Calculated properties

Compound & System & Theory & Remark & Result \\
\hline
unsupported 5-cation-layer Hf$_{0.5}$Zr$_{0.5}$O$_{2}$ ($\bar{1}$11) slab cleaved from the monoclinic P21/c phase & Hf and Zr on alternate atomic planes, top and bottom surfaces each with 1 × (2 Cl in place of one O) per 44 Å² cell & r²SCAN+rVV10 & not checked against measurements & average bond length d$_{avg}$ in cation layer 1 counted from the side where the vacuum level is higher 2.181 Å; average bond length d$_{avg}$ in cation layer 2 counted from the side where the vacuum level is higher 2.133 Å; average bond length d$_{avg}$ in cation layer 3 counted from the side where the vacuum level is higher 2.133 Å; average bond length d$_{avg}$ in cation layer 4 counted from the side where the vacuum level is higher 2.134 Å; average bond length d$_{avg}$ in cation layer 5 counted from the side where the vacuum level is higher 2.175 Å \\
unsupported (100) nanosheet comprising 6 cationic layers of antipolar Pbca-ZrO$_{2}$ & planes indexed using lattice constants 10.1, 5.3, 5.1 Å, after adsorption of 1 H$_{2}$O on each face of the 27 Å² cell & r²SCAN+rVV10 & not checked against measurements & mean bond length in cation plane 1 from each surface, averaged over both sides 2.114 Å; mean bond length in cation plane 2 from each surface, averaged over both sides 2.149 Å; mean bond length in cation plane 3 from each surface, averaged over both sides 2.151 Å \\
a free-standing (111) film of 5 cation layers cut from cubic P-43m HfO2 & with 2 × (O replaced by 2 F) on each face per 44 Å² cell & r²SCAN+rVV10 & not checked against measurements; the film left that phase as it relaxed, and what it became depends on the search & mean bond length in cation plane 1 from each surface, averaged over both sides 2.062 Å; mean bond length in cation plane 2 from each surface, averaged over both sides 2.102 Å; mean bond length in cation plane 3 from each surface, averaged over both sides 2.104 Å \\